DFT results

Compound  Space group  System  Method  Mean density of states in a window of roughly ±0.4 eV centred on E_F [states/eV per atom]
Ga12Al6O2N13As3  P3  far pair  rMS-RPBEl  0.089